DFT results

According to MACE-MPA-0 (machine-learned potential), Mn5Pt (space group Cmmm, orthorhombic) has an average volume per atom of 12.6 A^3/atom. At the PBEsol level, rock-salt scandium(III) nitride (space group Fm-3m, cubic) shows an average DOS within approximately ±0.2 eV of the Fermi level of 0.031 states/eV per atom.